Computed values

the transition state of the gas-phase oxygen transfer RhH(CO)3 + N2O → RhH(O)(CO)3 + N2, singlet path by ωB97X-D3(BJ) → N-O distance (breaking bond) 1.68 Å, Mayer bond order (MBO) of the N–O bond being broken 0.49, Rh-O distance (forming bond) 2.19 Å, Mayer bond order of the forming Rh-O bond 0.55